Simulation summary

a mean-field microkinetic model on r2SCAN+rVV10//rev-vdW-DF2 (worse than guessing on published processes) run on thermally activated (plasma-free) ALD of TaSi2 on TaSi2(10-12) with Si termination, exposures in the order TaI5, SiCl4, H2, doses: 10 Pa for 2 s then 100 Pa for 10 s then 100 Pa for 10 s, with 5 s purges (remark: this model missed its lab check; growth from the precursor alone may be false; no growth of TaSi2, with solid Ta3I7 favoured; that may be false, as this functional puts deposition too far uphill; not yet steady) finished: net Si GPC at 200 °C = -0.0091 atoms/nm², net Ta GPC at 200 °C = 0.00 atoms/nm²